DFT results

Calculations on Cu<sub>2</sub>YbLiP<sub>2</sub> (P-3m1) with DFT (r2SCAN) yield a unit cell dimension a of 3.954 Å, a c-axis lattice parameter of 6.532 Å, a ρ of 6.929 g/cm^3 and an avg. NN distance r<sub>NN</sub> of 2.451 Å.
With DFT (r2SCAN), we obtain for BiRu<sub>2</sub>O<sub>6</sub> (P-31m) (biaxial ε<sub>∥</sub> = +1%, (0001) plane) a unit cell dimension a of 5.296 Å, a c-axis lattice parameter of 4.676 Å, a ρ of 7.412 g/cm^3, an avg. NN distance r<sub>NN</sub> of 2.006 Å, a shortest O–neighbor distance in the first coordination shell of 1.961 Å and a longest O–X distance (X = first-shell neighbor) of 1.961 Å.
Calculations on Al<sub>2</sub>CuTi<sub>2</sub> (I4mm) with DFT (r2SCAN) yield a unit cell dimension a of 2.848 Å, a c-axis lattice parameter of 18.46 Å, a ρ of 4.728 g/cm^3, an avg. NN distance r<sub>NN</sub> of 2.673 Å, a shortest Al–neighbor distance in the first coordination shell of 2.522 Å and a longest Al–X distance (X = first-shell neighbor) of 2.848 Å.
Calculations on LiO<sub>2</sub>Cl (Cmcm) with rev-vdW-DF2 yield a unit cell dimension a of 5.219 Å, a b of 6.995 Å, a c-axis lattice parameter of 6.081 Å, a ρ of 2.225 g/cm^3 and an avg. NN distance r<sub>NN</sub> of 1.693 Å.
With hybrid DFT (HSE06), we obtain for PtSnS<sub>4</sub> (Imma) a unit cell dimension a of 7.118 Å, a b of 7.342 Å, a c-axis lattice parameter of 10.14 Å, a ρ of 5.542 g/cm^3 and an avg. NN distance r<sub>NN</sub> of 2.410 Å.
With HSE06+D3, we obtain for AsS<sub>2</sub> (C2/m) a unit cell dimension a of 12.30 Å, a b of 3.673 Å, a c-axis lattice parameter of 6.825 Å, a ρ of 3.282 g/cm^3, an avg. NN distance r<sub>NN</sub> of 2.162 Å and a cell angle beta (conventional cell) of 114.2 degrees.
Calculations on In<sub>2</sub>Br<sub>3</sub>I<sub>3</sub> (P-6) (at 3 GPa) with r²SCAN+D3(BJ) yield a unit cell dimension a of 6.988 Å, a c-axis lattice parameter of 6.010 Å, a ρ of 5.553 g/cm^3, an avg. NN distance r<sub>NN</sub> of 2.575 Å and an average distance from the In site to its 3 nearest neighbors of 2.575 Å.
Calculations on Pd<sub>7</sub>W (I4/mmm) (at 4.5 GPa) with DFT (r2SCAN) yield a unit cell dimension a of 3.906 Å, a c-axis lattice parameter of 15.38 Å, a ρ of 13.15 g/cm^3, an avg. NN distance r<sub>NN</sub> of 2.708 Å, a shortest Pd–neighbor distance in the first coordination shell of 2.689 Å and a longest Pd–X distance (X = first-shell neighbor) of 2.815 Å.